Computed values

r2SCAN+rVV10 gives Ag1 Cl6 In1 Na1 in P312, no. 149 a quadrupole coupling size (Cl) of 24.6 MHz and a highest NQR line (Cl) of 12.5 MHz.

r2SCAN+U predicts that Al1 F6 Mn1 Na1 in P-31c, no. 163 has a quadrupole coupling size (Mn) of 10.2 MHz, a highest NQR line (Mn) of 3.05 MHz, a field gradient Vzz (Al) of 0.025 ×10²¹ V/m², a field gradient's asymmetry (Al) of 0.00, a quadrupole coupling size (Al) of 0.089 MHz and a highest NQR line (Al) of 0.027 MHz.

r2SCAN+rVV10 gives Br1 Cl1 H1 Pu1 in R3m, no. 160 a quadrupole coupling size (Br) of 29.5 MHz, a highest NQR line (Br) of 15.2 MHz, a field gradient Vzz (Cl) of 0.89 ×10²¹ V/m², a field gradient's asymmetry (Cl) of 0.44, a quadrupole coupling size (Cl) of 1.75 MHz and a highest NQR line (Cl) of 0.904 MHz.

r²SCAN gives La2Pd2GeAs in P-6m2 a quadrupole coupling size (Ge) of 14.9 MHz, a highest NQR line (Ge) of 2.48 MHz, a field gradient Vzz (As) of -9.75 ×10²¹ V/m², a field gradient's asymmetry (As) of 0.00, a quadrupole coupling size (As) of 73.3 MHz and a highest NQR line (As) of 36.6 MHz.

r²SCAN gives B6 Ca1 Ru2 in Immm, no. 71 a quadrupole coupling size (Ru) of 72.6 MHz and a highest NQR line (Ru) of 19.4 MHz.

r2SCAN+U+rVV10 gives Cr2 F12 Mg1 in P-1, no. 2 a quadrupole coupling size (Cr) of 37.5 MHz and a highest NQR line (Cr) of 20.1 MHz.

r2SCAN+U gives double perovskite La2CoTiO6 a quadrupole coupling size (Co) of 106 MHz, a highest NQR line (Co) of 22.5 MHz, a field gradient Vzz (Ti) of -0.55 ×10²¹ V/m², a field gradient's asymmetry (Ti) of 0.89, a quadrupole coupling size (Ti) of 3.29 MHz and a highest NQR line (Ti) of 0.646 MHz.

r²SCAN gives Cr1 Mn2 Ru1 in P4/mmm, no. 123 a quadrupole coupling size (Mn) of 30.9 MHz, a highest NQR line (Mn) of 8.58 MHz, a field gradient Vzz (Ru) of -0.46 ×10²¹ V/m², a field gradient's asymmetry (Ru) of 0.00, a quadrupole coupling size (Ru) of 5.06 MHz and a highest NQR line (Ru) of 1.52 MHz.